DFT results

## an adatom of B on free-standing monolayer 2H-WS2
HSE06 results
remark: the same atoms are lower as another defect; not checked against measurements
binding energy of the free neutral atom to the sheet (positive if bound): 1.95 eV

## substrate-free 1L 2H-MoTe2 with one Cu adatom
rev-vdW-DF2 results
remark: the same atoms are lower as another defect; not checked against measurements
binding energy of the free neutral atom to the sheet (positive if bound): 1.36 eV

## adatom of Se on the Se face on free-standing monolayer WSSe (Janus 2H)
HSE06 results
remark: not checked against measurements
binding energy of the free neutral atom to the sheet (positive if bound): 0.91 eV

## extra Bi atom on the surface of free-standing pentagonal monolayer PdSe2
HSE06 results
remark: not checked against measurements
binding energy of the free neutral atom to the sheet (positive if bound): 1.20 eV